Computed values

formula & case & functional & remark & segregation energy from substitutional solution in bulk iridium (negative when the solute is bound) [eV] \\
\hline
Th at the Σ5 (001) twist GB in fcc Ir & substitutional at the most compressed Ir site, one solute per 0.74 nm² & DFT-r2SCAN & this method missed its lab check & 0.02 \\